PET-OMat-S (machine-learned potential) run on SnGe5Si2 (space group Cmm2, No. 35), under biaxial strain of +4.5% in the (001) plane finished: energy relative to the unstrained cell = 29.71 meV/atom, mean in-plane stress, positive in tension = 4.059 GPa
PBEsol run on RhTiAs (space group F-43m, No. 216), +1% [111] uniaxial strain finished: energy relative to the unstrained cell = 0.987 meV/atom, uniaxial stress, positive in tension = 1.944 GPa
PET-OMat-S (machine-learned potential) run on Al2InB2As5 (space group R3m, No. 160), +1.12% shear deformation between [11-20] and [0001] finished: energy relative to the unstrained cell = 0.244 meV/atom, shear stress = 0.364 GPa
N12 run on NH4At (space group Imm2, No. 44), under biaxial strain of +2% in the (001) plane finished: energy relative to the unstrained cell = 0.455 meV/atom, mean in-plane stress, positive in tension = 0.334 GPa